Simulation summary

BaGa$_2$Al$_2$ in #139 by r2SCAN => G 42 GPa, elastic modulus (E) 100 GPa
Li5B3C11F2 in P3, start: r²SCAN, carriers: electrons by G₀W₀@r2SCAN, with spin-orbit coupling where it matters, at 300 K => electron DOS effective mass (G0W0) 0.93 m_e
RbIr$_2$B$_2$ in #139 by r2SCAN => enthalpy of formation -0.32 eV atom⁻¹
Mg$_3$P$_{16}$Te$_3$ in #31 by r2SCAN+rVV10 => V/N 24.4 Å³ per atom
MgZn$_2$BeTe$_4$ in #82 by r2SCAN => G 24 GPa, elastic modulus (E) 61 GPa
K$_2$TiMoN$_4$ in #29 by HSE06 => V/N 17.2 Å³ per atom
Ti$_6$Al$_4$C$_7$ in #187 by r2SCAN => incompressibility 190 GPa
MgGa$_2$N$_2$ in #166, start: r²SCAN, carriers: holes by G₀W₀@r2SCAN => G₀W₀ quasiparticle hole mass in the direction of smallest mass 0.18 m_e, G0W0 hole effective mass along the heaviest direction 5.96 m_e, assured hole DOS mass m$_{dh}$ from single-shot GW 1.96 m_e, p-type Fermi surface complexity factor N$_v$*K* from G0W0 7.7, assured Fermi surface complexity factor for holes from G0W0 7.7
Zr$_2$BeBN in #166 by r2SCAN => computed band gap E$_g$ 0.00 eV
BiNb$_3$SbTe$_5$ in #42, temperature: 600, bands: hse06, carriers: holes, doping: 19 by phonons at Γ and the response to a field (r2SCAN+rVV10) => DC dielectric constant specified in the AMSET settings 25.8, effective polar phonon energy 20 meV
Mg2HfZr3N6 in P3m1, (10-13) surface by r2SCAN => specific surface energy 1.93 J m⁻²
BaIn$_4$Te$_7$ in #31 by r2SCAN+rVV10 => magnetic moment 0.00 μB per atom
chalcopyrite BeSiAs$_2$ by r2SCAN => G 64 GPa, elastic modulus (E) 153 GPa
Mg$_2$HgCdS$_4$(102) surface in #121 by r2SCAN => specific surface energy 0.51 J m⁻²
ScGa$_7$P$_8$(331) surface in #216 by r2SCAN (remark: may be polar) => specific surface energy 1.10 J m⁻²
WRe6Ru in P-6m2 by r2SCAN => 58.4 nm reflectivity calculated with time-dependent DFT 48.4 %, 30.4 nm reflectivity calculated with time-dependent DFT 0.30 %, absorption length at 58.4 nm (TDDFT) 4.0 nm, absorption length at 30.4 nm (TDDFT) 28.4 nm